Q: What does r2SCAN ΔSCF on r2SCAN+rVV10 geometries give for a surface Co atom (bonded to 7 Si, and to S of the adsorbate; 0.4 Å below the adsorbate-free surface's top heavy atom) beside reacted SF4 (split into FS (on Co and Si) and 3 × F (on Si)) on clean Si-Co-Si trilayer-terminated CoSi₂(111) (adsorption density 0.91 nm⁻²) (remark: its lab check passed, but had no case like this; other products may be lower)?
A: The Co 2p3/2 chemical shift referenced to the substrate's own Co 2p3/2 line is 0.15 eV, the initial-state component of the Co 2p3/2 binding energy shift with respect to the substrate line is 0.26 eV and the final-state component of the Co 2p3/2 CLS (referenced to the substrate line) is -0.11 eV.

Task: estimate the r2SCAN+rVV10 result for F/Mo(100) with 20.2 F atoms nm⁻² adsorbed on the originally clean surface (lateral cell area of 0.79 nm²) (remark: a rebuilt layer, which a real surface needn't reach; from a provisional projection; r2SCAN+rVV10's magnetism here may be an artefact).
Answer: average back-bond ICOHP to Mo before surface modification (bonds that stay intact, surface Mo that receives 1 added F) -2.07 eV and mean ICOHP of remaining molybdenum–molybdenum back bonds after the modification at surface Mo attached to 1 added F -2.00 eV

Q: What does ωB97M-V//ωB97X-D3(BJ) give for the gas-phase dissociative ionization e⁻ + Y(MeCp)2 → Y(MeCp)⁺ + MeCp + 2 e⁻ (remark: not checked against measurements)?
A: The 0 K thermochemical limit for the reaction is 9.51 eV.

Q: What does DFT (LDA) give for (Ta, N) co-substituted perovskite SrTiO₃ (1 Ta on Ti sites and 1 N on O sites per 4 formula units) (zero-stress geometry in P4, lowest-energy atomic arrangement found, axes chosen so that a_pc ≤ b_pc ≤ c_pc) (remark: the same calculation in PBEsol on the r2SCAN+rVV10 structure missed its lab check)?
A: The electronic dielectric constant along a is 6.24, the high-frequency dielectric constant along b is 6.24 and the ε_∞ along c is 6.99.

Task: estimate the DFT-r2SCAN result for Gd on Hf's site in HfO2 (P42/nmc).
Answer: Bader charge on Gd for defect charge state q = -1 2.21 e

Task: estimate the PBE0-D3(BJ) result for the gas-phase reaction SiI3OC(CH3)(CHC(CH3)(O)) → CH3C(O)CHCCH2 + SiI3OH (remark: not checked against measurements).
Answer: Δ_rH(298 K) 149.0 kJ mol⁻¹ and ΔS at 298 K and 1 bar 211 J/(mol K)

Task: estimate the DFT-HSE06 result for interstitial H in ordered Hf₀.₅Zr₀.₅O₂ (#7) (spin-1/2 center of approximate C1 symmetry in the 0 charge state, polar o-phase, Hf and Zr ordered on alternate (001) planes) (remark: this charge is never the stable one).
Answer: spin population summed over all H atoms 0.21 electrons, spin population summed over all Hf atoms 0.09 electrons, spin population summed over all O atoms 0.27 electrons and spin population summed over all Zr atoms 0.43 electrons

Task: estimate the RPBE at r2SCAN's lattice result for a pair made of a missing Hf atom and a P atom occupying a Si lattice site in zircon-type HfSiO₄ (charge -1, C1 symmetry, local vibrational mode: the highest of 2 found about its light atoms, mainly a stretch of O-P) (remark: its lab check passed, but had no case like this; further local modes may be missing; may lie within the host's longitudinal optical band).
Answer: wave number within the harmonic approximation 1157 cm^-1

Task: estimate the r2SCAN+rVV10 on r2SCAN geometries result for cleavage through a sheet of interstitial N in the (111) plane of Cu (#225) (N areal density 4.52 nm⁻², i.e. 1 per 4 in-plane primitive cells, uncharged cell, interlayer spacing 2.06 Å at the cut) (remark: not checked against measurements).
Answer: W_sep(with N) − W_sep(pure) per N atom for rigid cleavage -0.26 eV, critical stress σ_c for rigid cleavage, estimated at the r²SCAN peak-stress opening 23.6 GPa and relative change in cohesive strength vs. the pure crystal (estimated at the r2SCAN peak-stress separation) -1.7 %

Q: What does r2SCAN+rVV10//rev-vdW-DF2 give for SiF₃I adsorbed at the Ru/Si-terminated (110) face of CsCl-type RuSi (remark: the same calculation in rev-vdW-DF2 missed its lab check on binding energies)?
A: The Gibbs adsorption energy within the harmonic approximation at 200 °C and 10 Pa is 0.62 eV, the Gibbs adsorption energy within the harmonic approximation at 300 °C and 10 Pa is 0.86 eV and the Gibbs adsorption energy within the harmonic approximation at 400 °C and 10 Pa is 1.10 eV.

Task: estimate the HSE06 (partly with r2SCAN force constants) + T-matrix and Boltzmann transport result for Ta on B's site in zinc-blende BP (F-43m) (neutral, 2 unpaired electrons, 1e20 defects/cm³) (remark: the same calculation in r2SCAN missed its lab check; leaves out scattering by the defect's spin or reorientation; from a small supercell, whose images affect the defect strongly).
Answer: κ_ph at T = 200 K 143 W/m-K, κ_ph at T = 400 K 93.2 W/m-K and κ_ph at T = 600 K 74.2 W/m-K

Task: estimate the RPBE//rev-vdW-DF2 result for the reaction SiClOCH(CH2N(CH3)2)(CH3)* → SiOCH(CH2N(CH3)2)(CH3)* + Cl* on Ni/Si-terminated NiSi(010) (axes b < a < c) (remark: not checked against measurements).
Answer: surface reaction energy ΔE, each adsorbate in its own cell -0.34 eV

Task: estimate the r2SCAN+rVV10 result for the antipolar Pbca phase of ZrO₂ with 6.25% Ce substitution on the cation sublattice (film constrained in plane to the (111) net of the polar phase, biaxially strained by -2%, own lowest-energy orientation, alloy modeled by one Zr₃₀Ce₂O₆₄ SQS).
Answer: mean Bader charge on Ce atoms 2.41 e, mean Bader charge on Zr atoms 2.69 e and mean Bader charge on O atoms -1.33 e

Q: What does r2SCAN+rVV10 give for rutile TiO2 with 1 Al for Ti and 1 interstitial H in 8 formula units (lowest arrangement found, (001) film at -2% biaxial strain, space group P1) (remark: not checked against measurements)?
A: The average bond length at the Al sites is 1.902 Å, the min. Al bond length is 1.889 Å, the Al effective coordination number is 6, the maximum Al displacement from the ideal position is 0.03 Å, the average bond length at the Ti sites is 1.935 Å and the min. Ti bond length is 1.832 Å.

Q: What does B3LYP-D4/C-PCM give for the first intermediate in the aqueous cleavage of the Si-Si bond of Si(SiH3)2(OH)-SiH3 (a cluster model of silicon) by HF2⁻ (4 further explicit waters, etchant at 1 mol/L, associative path; at this point: adduct)?
A: The Si-Si bond distance (bond to the leaving group) is 2.350 Å, the Si-F bond length (entering group) is 1.851 Å and the angle of the new bond relative to the bond to the leaving group is 86 degrees.

Q: What does B2GP-PLYP-D3(BJ)//ωB97X-D3(BJ) give for InBr₂⁺ formation from gas-phase InClBr₂ (e⁻ + InClBr₂ → InBr₂⁺ + Cl + 2e⁻) (remark: not checked against measurements)?
A: The 0 K thermochemical limit for the reaction is 11.36 eV.

Task: estimate the DFT-HSE06 result for La₂RhIn₈ intermetallic (#123) (r2SCAN-optimized geometry).
Answer: Sharvin conductance per unit area through the (001) plane 0.284 ×10¹⁵ S/m², Sharvin conductance per unit area through the (100) plane 0.461 ×10¹⁵ S/m², Sharvin conductance per unit area through the (110) plane 0.483 ×10¹⁵ S/m², Sharvin conductance per unit area through the (101) plane 0.450 ×10¹⁵ S/m² and Sharvin conductance per unit area through the (111) plane 0.470 ×10¹⁵ S/m²

Q: What does HSE06 on r2SCAN geometries give for an In atom (bonded to 5 O; 2.71 Å from the defect) at interstitial H (charge -1; as a hydroxyl; nearest metals Zn at 2.5 Å, In at 2.7 Å, In at 2.7 Å, Zn at 3.1 Å and In at 3.3 Å) in amorphous InGaZnO4 of low density (5.24 g/cm³) (remark: such values missed their lab check, which had only other elements; a learned potential made the glass; it may ionize in a larger cell; metals trap two of the electrons, and in HSE06 such forms are almost never as stable as charge +1; includes a lasting rearrangement of the glass; the sign means little, as η is near 1)?
A: The ¹¹⁵In NQCC (C_Q) is -259 MHz.

Task: estimate the scalar-relativistic LDA result for a neutral He atom interacting with a neutral Li atom in vacuum (head-on impact, CM-frame energies, lowest electronic state obtained) (remark: not checked against measurements).
Answer: r_min(E = 1 eV) 1.259 Å, r_min(E = 3 eV) 1.013 Å, r_min(E = 10 eV) 0.763 Å, r_min(E = 30 eV) 0.537 Å, r_min(E = 100 eV) 0.301 Å and r_min(E = 300 eV) 0.1512 Å

Q: What does DFT (LDA) give for polar orthorhombic (Pca21) HfO2 with Gd on 6.25% of the cation sites and compensating vacancies on 1.56% of the O sites ((001) film at -3% biaxial strain, one quasi-random Hf30Gd2O63 cell, single domain, axis 1 the long one and 3 along the polarization as counted from fluorite) (remark: not checked against measurements)?
A: The elastic stiffness constant C44 is 93 GPa, the elastic stiffness constant C55 is 100 GPa and the elastic stiffness constant C66 is 146 GPa.

Q: What does rev-vdW-DF2 give for an ordered monolayer of the thiol C4H10S (R-SH → RS* + ½ H2, R = butyl) on clean Ir(111) (Γ = 3.93 molecules nm⁻², 1/cell) (remark: this kind of calculation missed its lab check)?
A: The z_max(molecules) − z_max(uncoated surface), excluding H atoms is 5.4 Å.

Task: estimate the scalar-relativistic Hartree-Fock result for a neutral Cd atom interacting with a neutral Ir atom in vacuum (zero of energy at infinitely separated atoms, lowest electronic state obtained) (remark: not checked against measurements; lacks spin-orbit coupling, which matters here).
Answer: pair interaction energy at an interatomic distance of 1.1 Å 184.9 eV, pair interaction energy at an interatomic distance of 1.2 Å 121.3 eV, pair interaction energy at an interatomic distance of 1.3 Å 80.68 eV, pair interaction energy at an interatomic distance of 1.4 Å 54.05 eV, pair interaction energy at an interatomic distance of 1.5 Å 36.54 eV and pair interaction energy at an interatomic distance of 1.6 Å 25.04 eV

Task: estimate the DFT-r2SCAN result for MnP-type RhGe (relaxed using the r2SCAN functional, b the shortest axis and c the longest).
Answer: v_F (Fermi-surface average) 4.81 ×10⁵ m/s

Q: What does r2SCAN+rVV10 give for the removal of one surface atom as TiBr4(g) on surface obtained by adsorbing 7.8 HBr per nm² on the bare (101) face of anatase TiO₂ (lateral cell area of 1.16 nm²) (remark: not checked against measurements; a rebuilt layer, which a real surface needn't reach; an upper bound)?
A: The ΔE_rem (minimum over sites found, any ligands supplied by the surface) is 3.22 eV.

Q: What does DFT-PBEsol give for Y/Nb co-substituted Pca2₁ ZrO₂ (Y on 6.25% of cation sites, Nb on 6.25% of cation sites) ((001) film, +2% biaxial strain, Zr₂₈Y₂Nb₂O₆₄ SQS cell, single domain, axis 1 = long axis, axis 3 ∥ P (fluorite reference)) (remark: not checked against measurements)?
A: The piezoelectric strain coefficient d33,f of a clamped thin film, normal to the film plane is -7.23 pm/V.

Q: What does DFT-r2SCAN give for a pair made of interstitial Cl and C at a substitutional site in c-Si (charge -1, Cs but nearly C3v symmetry, local vibrational mode: the 3rd highest of 3, mainly a stretch of Si-Cl)?
A: The fraction of the mode's kinetic energy localized on the defect's Cl atom is 0.54, the kinetic energy distribution (KED) fraction for one silicon atom 2.04 Å from the defect's chlorine is 0.38, the fraction of the mode's kinetic energy localized on the defect's C atom is 0.05 and the displacement angle θ relative to ⟨111⟩ (defect Cl) is 1 degrees.

Task: estimate the CCSD(T)//ωB97X-D3(BJ) result for the gas-phase dissociative ionization e⁻ + MgCl(OiPr) → Mg(OiPr) + Cl⁺ + 2 e⁻ (remark: not checked against measurements).
Answer: 0 K thermochemical limit for the reaction 17.69 eV

Task: estimate the PBEsol (partly with r2SCAN force constants) + T-matrix and Boltzmann transport result for F on O's site in MgO (Fm-3m) (charge +1, no free-carrier scattering, 1e20 defects/cm³) (remark: the same calculation in r2SCAN missed its lab check on dopants that give free carriers; the defect's scattering is probably a little low).
Answer: 300 K lattice thermal conductivity with phonon MFPs boundary-limited to 20 nm 18.5 W/m-K, 300 K lattice thermal conductivity with phonon MFPs boundary-limited to 100 nm 30.1 W/m-K and 300 K lattice thermal conductivity with phonon MFPs boundary-limited to 1000 nm 40.7 W/m-K

Task: estimate the scalar-relativistic PBE0 result for a neutral Li atom interacting with a neutral F atom in vacuum (zero of energy at infinitely separated atoms, lowest electronic state obtained) (remark: not checked against measurements).
Answer: pair interaction energy at an interatomic distance of 0.05 Å 5698.7 eV, pair interaction energy at an interatomic distance of 0.07 Å 3667.3 eV, pair interaction energy at an interatomic distance of 0.1 Å 2223.0 eV, pair interaction energy at an interatomic distance of 0.125 Å 1583.0 eV, pair interaction energy at an interatomic distance of 0.15 Å 1172.7 eV and pair interaction energy at an interatomic distance of 0.2 Å 690.7 eV

Task: estimate the r2SCAN-D4//ωB97X-D3(BJ) result for gaseous HfO(OH) (name: hydroxooxohafnium) (remark: not checked against measurements).
Answer: vertical IP 7.44 eV, adiabatic ionisation potential (AIP) 7.31 eV, EA_vert 1.27 eV, adiabatic electron affinity 1.29 eV and VDE of the anion 1.38 eV

Q: What does DFT-r2SCAN give for Kᵢ diffusion in alpha-Al₂O₃ (path: the lowest for long-range travel within one plane, charge +1) (remark: not checked against measurements)?
A: The migration barrier is 2.78 eV.

Task: estimate the transition-state theory on ωB97M-V//r2SCAN+rVV10 result for the reaction Hf(NMe2)4 → HfC8H24N4(H2)* (in which the surface's O-H bond parts, with what it took from the surface in brackets; Hf(NMe2)4 = tetrakis(dimethylamido)hafnium) at a full inhibitor layer of bis(dimethylamino)dimethylsilane (bound by SiMe2(NMe2)2 + H* → SiC4H12N* + C2H7N; 3.1 per nm²), less one molecule per cell, on amorphous Ta2O5 with 4.7 OH per nm² (1.27 nm² cell, gas at 10 Pa) (remark: not checked against measurements; a lower path may exist; from a constrained structure, not a true saddle; one patch of a glass that a learned potential made; the slab has a lower form; with estimated vibrations).
Answer: log₁₀ of the net reaction rate per surface site (s⁻¹) at 150 °C, side reactions ignored -6.0, log₁₀ of the net reaction rate per surface site (s⁻¹) at 250 °C, side reactions ignored -6.1 and log₁₀ of the net reaction rate per surface site (s⁻¹) at 350 °C, side reactions ignored -6.2